Q: What does r²SCAN give for Ca2Zn3In (space group Cm)?
A: The unscreened plasma energy of free electrons is 4.24 eV, the least unscreened plasma energy over polarisations is 3.40 eV, the lowest plasmon is 11.90 eV, the plasmonic quality −ε1/ε2 at 633 nm is 0.48, the sunlight absorbed by an opaque piece is 35 % and the daylight through a 10 nm film is 25 %.

Task: estimate the r²SCAN result for Y3Ni2Ge4 (space group #12).
Answer: wavelength (dip in reflectance) 510 nm and reflectance (dip in reflectance) 36 %

Q: What does r²SCAN give for Ba2Pd6SiAs (space group #166)?
A: The states at the Fermi level per eV per atom of its element (Ba 5d) is 0.33, the states at the Fermi level per eV per atom of its element (Pd 4d) is 0.26, the states at the Fermi level per eV per atom of its element (Si 3p) is 0.86, the states at the Fermi level per eV per atom of its element (As 4s) is 0.078 and the states at the Fermi level per eV per atom of its element (As 4p) is 0.24.

Q: What does r²SCAN give for Sr2Au3In2 (space group #63)?
A: The permittivity at 633 nm (ε1) is -5.3 and the permittivity at 633 nm (ε2) is 13.

Task: estimate the r²SCAN result for Au2InGe (space group #166).
Answer: resistivity times mean free path along worst axis 9.22 ×10⁻¹⁶ Ω m²

Q: What does r2SCAN with spin–orbit coupling give for HfCoNiAl (space group #216)?
A: The spin magnetisation is 0.41 T.

Q: What does r²SCAN give for ZrCr2 (space group #63)?
A: The absorption of a small sphere in water (400 to 700 nm) is 13 μm²/μm³ and the absorption of a small sphere in water (700 to 1350 nm) is 4.6 μm²/μm³.

Task: estimate the r²SCAN result for Y2NiAu (space group #11).
Answer: mean Bader basin volume (Y) 16.5 Å³, mean Bader basin volume (Ni) 24.1 Å³ and mean Bader basin volume (Au) 30.9 Å³

Q: What does r²SCAN give for EuPtAl2Ge (space group #107)?
A: The states at the Fermi level per eV per atom of its element (Eu 5d) is 0.42, the states at the Fermi level per eV per atom of its element (Eu 4f) is 1.00, the states at the Fermi level per eV per atom of its element (Pt 5d) is 0.18, the states at the Fermi level per eV per atom of its element (Al 3p) is 0.24, the states at the Fermi level per eV per atom of its element (Ge 4s) is 0.017 and the states at the Fermi level per eV per atom of its element (Ge 4p) is 0.31.

Q: What does r2SCAN+rVV10 give for RbLiCdCl4 (space group P21/m)?
A: The energy above hull is 67 meV/atom, the cohesive energy is 3.14 eV/atom and the density is 3.29 g/cm³.

Q: What does r²SCAN give for Sc3GeS2 (space group P-3m1)?
A: The bulk modulus is 90 GPa.

Q: What does r2SCAN+rVV10 give for ZnTa4Te4Se4 (space group #216)?
A: The field gradient's asymmetry (Te) is 0.00, the field gradient Vzz (Se) is -0.70 ×10²¹ V/m² and the field gradient's asymmetry (Se) is 0.00.

Task: estimate the r²SCAN result for Ti3TaMo8 (space group #71).
Answer: resistivity times mean free path along worst axis 15.2 ×10⁻¹⁶ Ω m²

Q: What does r²SCAN give for CaPd2Sn2 (space group P4/nmm)?
A: The permittivity at 633 nm (ε1) is -12 and the permittivity at 633 nm (ε2) is 9.4.

Q: What does r²SCAN give for Sc4FeAu3 (space group #123)?
A: The magnetisation is 0.079 T and the spin polarisation at Fermi level is -24 %.

Task: estimate the r²SCAN result for RhPdZnGa (space group #216).
Answer: interband ε2 (0.5 eV) 32, interband ε2 (0.75 eV) 24, interband ε2 (1 eV) 17, interband ε2 (1.25 eV) 14, interband ε2 (1.5 eV) 13 and interband ε2 (2 eV) 13

Q: What does r²SCAN give for La2Zn2Si3 (space group #63)?
A: The density is 5.68 g/cm³.

Q: What does r2SCAN+rVV10 give for Rb2NaInBr6 (space group #87)?
A: The mean electron effective mass is 0.49 electron masses.

Task: estimate the r2SCAN+rVV10 result for CH2O2·HF (space group Pnma).
Answer: hole mass (along a) 1.9 m_e, hole mass (along c) 3.9 m_e and hole mass (along b) 38 m_e

Task: estimate the r²SCAN result for Mg2Rh4AlSi (space group #123).
Answer: shear modulus 103 GPa, Young's modulus 260 GPa, Poisson ratio 0.27, density 7.96 g/cm³, hydrostatic bulk modulus 187 GPa and universal anisotropy index 0.03

Task: estimate the r2SCAN+rVV10 result for PbCl2-type BaBrCl.
Answer: formation energy -2.83 eV per atom

Q: What does r²SCAN give for Y2Pt4Ge3Sb (space group #115)?
A: The reflectance (450 nm) is 40 %, the reflectance (550 nm) is 49 %, the reflectance (633 nm) is 50 % and the reflectance (650 nm) is 50 %.

Task: estimate the r²SCAN result for Rh6Ga5Sn (space group #65).
Answer: states at the Fermi level 0.31 per eV per atom

Q: What does r²SCAN give for Ti2CuGa2 (space group #127)?
A: The reflectance (450 nm) is 49 %, the reflectance (550 nm) is 55 %, the reflectance (633 nm) is 53 % and the reflectance (650 nm) is 53 %.

Task: estimate the r2SCAN+rVV10 result for Ag2ZnBr4 (space group #121).
Answer: bulk over shear modulus 6.07, longitudinal sound speed 2.04 km/s, transverse sound speed 0.75 km/s, mean sound speed 0.85 km/s, Debye temperature 82 K and minimum lattice thermal conductivity 0.21 W/(m K)

Task: estimate the r²SCAN result for V6FeRu (space group #65).
Answer: formation energy -0.19 eV per atom

Q: What does r2SCAN+rVV10 give for Ca7Bi3N2 (space group #139)?
A: The unscreened plasma energy of free electrons is 2.06 eV, the least unscreened plasma energy over polarisations is 1.46 eV, the lowest plasmon is 12.56 eV, the sunlight absorbed by an opaque piece is 73 %, the daylight through a 10 nm film is 77 % and the width of hyperbolic range is 0.00 eV.

Q: What does r²SCAN give for Y3Ni4Ga4 (space group #217)?
A: The states at the Fermi level per eV per atom of its element (Y 4d) is 0.62, the states at the Fermi level per eV per atom of its element (Ni 3d) is 0.51, the states at the Fermi level per eV per atom of its element (Ga 4s) is 0.021 and the states at the Fermi level per eV per atom of its element (Ga 4p) is 0.37.

Q: What does r²SCAN give for AgCu4F7 (space group #44)?
A: The bulk modulus is 58 GPa.

Q: What does r²SCAN give for YMg2GeN (space group #123)?
A: The permittivity at 633 nm (ε1) is 13 and the permittivity at 633 nm (ε2) is 11.

Task: estimate the r²SCAN result for YHf3F15 (space group #2).
Answer: mean Bader basin volume (Y) 11.5 Å³, mean Bader basin volume (Hf) 9.4 Å³ and mean Bader basin volume (F) 13.8 Å³

Task: estimate the r²SCAN result for M'-TmTaO4.
Answer: mean Bader charge (Tm) 2.27 e, mean Bader charge (Ta) 2.98 e and mean Bader charge (O) -1.31 e